Calculated properties

- Be<sub>3</sub>HgS<sub>2</sub>Se<sub>2</sub> (R3m): GGA-PBEsol calculated band-gap energy 0.45 eV
- SnPb3TeSe3 (Pm): HSE06 hybrid DFT calculated band-gap energy 0.56 eV
- NbVO<sub>5</sub> (Cm), (010) slab, t<sub>film</sub> = 9.3 Å: LAK calculated band-gap energy 2.06 eV
- AgAl<sub>5</sub> (P2/m), (001) slab, t<sub>film</sub> = 20.8 Å: r2SCAN meta-GGA calculated band-gap energy 0.00 eV
- ordered In<sub>0.2</sub>Al<sub>0.8</sub>Sb (Imm2), (100) slab, t<sub>film</sub> = 8.9 Å: GGA-PBE calculated band-gap energy 0.83 eV
- Hf<sub>2</sub>SSe<sub>2</sub>Te (Cm): rev-vdW-DF2 calculated band-gap energy 0.00 eV
- InGa<sub>2</sub>P<sub>3</sub> (Imm2), (010) slab, t<sub>film</sub> = 11.8 Å: revPBE (remark: doubtful: the k-points may have missed a band edge, or a crossing of bands) calculated band-gap energy 1.00 eV
- MnPtSe<sub>3</sub>S, sheet: HSEsol calculated band-gap energy 0.50 eV
- ordered As<sub>2</sub>Se<sub>2.5</sub>S<sub>0.5</sub>, sheet: HSE06 hybrid DFT calculated band-gap energy 2.70 eV
- SnBiSbTe<sub>4</sub> (R3m): r²SCAN+rVV10 calculated band-gap energy 0.39 eV
- ordered BeSe<sub>0.75</sub>S<sub>0.25</sub> (P-43m): GGA-PBEsol calculated band-gap energy 2.46 eV
- Au3CuSn4 (C2/m), (100) surface, 16.1 Å film: PBE+D3 calculated band-gap energy 0.00 eV
- In<sub>3</sub>GaAl<sub>4</sub>N<sub>8</sub> (P1): BLYP calculated band-gap energy 1.68 eV
- MgZnSnO4 (Pmc21): HSE03 calculated band-gap energy 3.00 eV
- SnGeSTe (R3m), (11-20) slab, t<sub>film</sub> = 8.3 Å: GGA-PBEsol calculated band-gap energy 0.64 eV
- InGa<sub>2</sub>As<sub>3</sub> (Imm2), (010) slab, t<sub>film</sub> = 12.5 Å: GGA-PBEsol calculated band-gap energy 0.70 eV
- Li3AgPCl (R3m): GGA-PBEsol calculated band-gap energy 2.02 eV
- NaCl-type sodium hydride: GW (G0W0 from PBEsol) calculated band-gap energy 6.02 eV
- Sb2Se2Te (R-3m): HSE03 calculated band-gap energy 0.31 eV
- hexagonal diamond Sn (P63/mmc), (10-10) surface, 11.9 Å film, hydrogen-capped: r2SCAN meta-GGA calculated band-gap energy 0.59 eV [expt.: bulk Sn (α, Fd-3m): band gap = 0.0 eV (0 K)]
- ordered Ga<sub>0.5</sub>Sc<sub>0.5</sub>N (P4/mmm): revPBE calculated band-gap energy 0.00 eV
- ordered Mg<sub>0.5</sub>Zn<sub>0.5</sub>O (P3m1): HSE06@PBE calculated band-gap energy 3.59 eV [expt.: Mg0.5Zn0.5O (alloy): band gap = 4.5 eV (film, metastable solid solution)]
- YIn<sub>2</sub>Ga<sub>3</sub>N<sub>6</sub> (P31m): HSE06@PBE calculated band-gap energy 2.12 eV
- germanium-IV: DFT-LDA calculated band-gap energy 0.00 eV